Calculated properties

PET-OMat-S (machine-learned potential) run on InFe3 [#221] (remark: without LO-TO splitting) finished: ω_max(Γ) = 248 cm^-1
PBEsol run on AlIn2P2As [#44], uniaxially strained by -1% along [010] finished: a = 4.116 Å, unit-cell parameter b = 12.16 Å, cell parameter along the c axis = 5.838 Å, density ρ = 4.473 g/cm³, mean nearest-neighbor separation = 2.436 Å, minimum distance from As to its nearest neighbors = 2.470 Å
PBEsol run on CrBi2SnO6 [R3] finished: magnetic moment per atom = 0.3 Bohr magnetons per atom
PBEsol run on Cu2GaAlTe4 [I-4], -0.5% biaxial strain in the (001) plane finished: strain energy = 0.333 meV/atom, half-trace of the in-plane stress tensor (compression negative) = -0.377 GPa
PBE run on Al2ScBiO6 [#121], P = 2 GPa finished: atomic volume = 10 Å3/atom
MACE-MPA-0 (machine-learned potential) run on NbZrHf2O8 [#3] finished: atomic volume = 14 Å3/atom
GW (G0W0 from LDA) run on zinc-blende InP [F-43m] finished: calculated energy band gap = 1.4 eV; vs measured: band gap 1.34 eV (zincblende, 300 K, direct)
PET-OMat-S (machine-learned potential) run on InGaSe2, sheet (remark: without LO-TO splitting) finished: ω_max(Γ) = 253 cm^-1
LDA run on Co6TaTi [#123], (100) in-plane biaxial strain of +4.5%, no out-of-plane cell relaxation finished: magnetic moment per atom = 0.5 Bohr magnetons per atom
revPBE run on cubic ZrBaO3 [#221], uniaxially strained by +2.4% along [111] finished: m_h* (harmonic average over directions) = 1.299 m₀, strain energy = 5.629 meV/atom, σ (uniaxial, tension positive) = 4.985 GPa
PBEsol run on RuLaCa2O6 [#148] (remark: not the ground state) finished: density ρ = 5.010 g/cm³, mean nearest-neighbor separation = 2.073 Å, a = 5.882 Å, cell parameter along the c axis = 13.81 Å, average nearest-neighbor distance at the 9-coordinate Ca site = 2.693 Å
HSEsol run on YLa3O6 [#8] finished: calculated minimum direct energy gap = 5.369 eV